Crystal & Method & Remark & Rate per path of descending the step by a hop (25 °C) [s⁻¹] & Rate per path of descending the step by a hop (100 °C) [s⁻¹] & Rate per path of descending the step by a hop (250 °C) [s⁻¹] & Rate per path of descending the step by a hop (400 °C) [s⁻¹] \\
\hline
Ir/Ir(111), single adatom at a B-type step with alternating Ir and In edge atoms & transition-state theory on PBEsol with r²SCAN+rVV10's prefactor & the same calculation in r2SCAN+rVV10 missed its lab check on barriers; the adatom is metastable, as it's lower once it enters or rearranges the surface; the added element's arrangement is assumed & 6.1e-07 & 0.0031 & 53 & 12000 \\
single Ag adatom at a B-type step on Ag(111) & transition-state theory on PBEsol with r²SCAN+rVV10's prefactor & the same calculation in r2SCAN+rVV10 missed its lab check on barriers & 490000 & 9.6e+06 & 2.9e+08 & 1.9e+09 \\
lone Cu adatom at an A-type step edge on the Cu(111) surface & transition-state theory on r²SCAN+rVV10 & this method missed its lab check on barriers & 36 & 5300 & 1.6e+06 & 3.7e+07 \\
a single Mg adatom at a close-packed step of Mo(110) & transition-state theory on PBEsol with r²SCAN+rVV10's prefactor & the same calculation in r2SCAN+rVV10 missed its lab check on barriers & 300 & 33000 & 7e+06 & 1.4e+08 \\
single Ru adatom at a B step (with a triangular microfacet) of Ru(0001), with Ti in every third edge site & transition-state theory on RPBE with PBEsol's prefactor & the same calculation in r2SCAN+rVV10 missed its lab check on barriers; the adatom is metastable, as it's lower once it enters or rearranges the surface; functionals disagree on its spin; the added element's arrangement is assumed & 0.00037 & 0.57 & 2400 & 240000 \\
a single Pt adatom at an A step (with a square microfacet) of Pt(111) & transition-state theory on PBEsol & the same calculation in r2SCAN+rVV10 missed its lab check on barriers & 29000 & 1.1e+06 & 6.5e+07 & 6.3e+08 \\
single Rh adatom at an Sn-substituted A-type step of Rh(111), with every second edge atom replaced by Sn & transition-state theory on r²SCAN+rVV10 with PBEsol's prefactor & this method missed its lab check on barriers; the slab's magnetism may be an artefact; the added element's arrangement is assumed & 0.0073 & 6.1 & 13000 & 900000 \\
a single Cu adatom at a B step (with a triangular microfacet) of Co(0001) & transition-state theory on RPBE & the same calculation in r2SCAN+rVV10 missed its lab check on barriers & 41000 & 1.4e+06 & 7.5e+07 & 6.9e+08 \\
stepped W(110) surface with a single Ru adatom at a close-packed step & transition-state theory on RPBE with r²SCAN+rVV10's prefactor & the same calculation in r2SCAN+rVV10 missed its lab check on barriers & 4.6e-12 & 2.7e-07 & 0.071 & 73 \\
lone Ni adatom at an A-type step edge on the Ni(111) surface & transition-state theory on RPBE & the same calculation in r2SCAN+rVV10 missed its lab check on barriers & 440 & 41000 & 7e+06 & 1.2e+08 \\
a single Cu adatom at a B step (with a triangular microfacet) of Al(111) & transition-state theory on RPBE with r²SCAN+rVV10's prefactor & the same calculation in r2SCAN+rVV10 missed its lab check on barriers & 8.6e+07 & 6.9e+08 & 7.4e+09 & 2.8e+10 \\